ZrPdNi2Si4 [Pm] | r²SCAN | mean density of states in a window of roughly ±0.4 eV centred on E_F 0.396 states/eV per atom
Nb6CP5 [P2/m], P = 6 GPa | GGA-PBE | mean density of states in a window of roughly ±0.4 eV centred on E_F 0.558 states/eV per atom
MnFePtNi [Pmmm], ε_biax = -1.6% in the (001) plane | GGA-PBEsol | mean density of states in a window of roughly ±0.4 eV centred on E_F 0.915 states/eV per atom | maximum local spin moment 3.033 μ_B | total energy per atom referenced to zero strain 5.721 meV atom⁻¹ | mean in-plane normal stress in the tension-positive convention -4.840 GPa
δ-molybdenum mononitride [P63mc], ε_biax = +0.8% in the (0001) plane | GGA-PBEsol | mean density of states in a window of roughly ±0.4 eV centred on E_F 0.392 states/eV per atom | total energy per atom referenced to zero strain 2.337 meV atom⁻¹ | mean in-plane normal stress in the tension-positive convention 4.980 GPa
Hf2Ta3NbC6 [Cm] | RPBE | mean density of states in a window of roughly ±0.4 eV centred on E_F 0.298 states/eV per atom
Fe3CoPt3Ni5 [Pmmm], +1.5% shear strain between [001] and [100] | GGA-PBEsol | mean density of states in a window of roughly ±0.4 eV centred on E_F 0.894 states/eV per atom | spin polarization near the Fermi level -49.30 % | maximum local spin moment 2.966 μ_B | total energy per atom referenced to zero strain 1.261 meV atom⁻¹ | shear stress τ 2.233 GPa
Mo2RuCuAl8 [Pmm2] | GGA-PBE | mean density of states in a window of roughly ±0.4 eV centred on E_F 0.470 states/eV per atom
TaSi3C4 [P3m1] | GFN1-xTB (tight binding) | mean density of states in a window of roughly ±0.4 eV centred on E_F 0.310 states/eV per atom
Sr3Nb2TiO9 [P-3m1], +0.75% axial strain in the [0001] direction | GGA-PBEsol | mean density of states in a window of roughly ±0.4 eV centred on E_F 0.217 states/eV per atom | total energy per atom referenced to zero strain 0.395 meV atom⁻¹ | axial stress under uniaxial loading (tensile positive) 1.524 GPa
TaTiN2 [Cm], ordered, space group Imm2, 62% unlike pairs | BLYP | mean density of states in a window of roughly ±0.4 eV centred on E_F 0.580 states/eV per atom
AlB6As7 [Fmm2] | vdW-DF | mean density of states in a window of roughly ±0.4 eV centred on E_F 0.073 states/eV per atom
LaZn3Si2 [P6/mmm], started as P63/m | GGA-PBE | mean density of states in a window of roughly ±0.4 eV centred on E_F 0.464 states/eV per atom
rubidium cobalt fluoride [Pm-3m] | SCAN (remark: doubtful: the average over energy may be far from the value at the Fermi level itself, and can even change the other way) | mean density of states in a window of roughly ±0.4 eV centred on E_F 0.771 states/eV per atom
YGdCuO4 [Cmcm], in the LaGdCuO4 lattice | r²SCAN | mean density of states in a window of roughly ±0.4 eV centred on E_F 0.110 states/eV per atom | spin polarization near the Fermi level 0.48 % | maximum local spin moment 6.862 μ_B
PbSiGe2 [P-4m2], P222 ordered phase | optB88-vdW | mean density of states in a window of roughly ±0.4 eV centred on E_F 0.131 states/eV per atom
WIr3O8 [C2/m], -1.5% biaxial strain in the (100) plane | GGA-PBE | mean density of states in a window of roughly ±0.4 eV centred on E_F 0.411 states/eV per atom